At the DFT-PBEsol level, rhombohedral Ag6Cu (space group R-3) shows a C33 of 193.3 GPa, a C44 of 27.51 GPa, a ν (Hill average) of 0.385, a polycrystalline P-wave velocity of 3.943 km s⁻¹, an isotropic aggregate VS of 1.703 km s⁻¹ and a θD from the mean sound velocity of 227.5 K.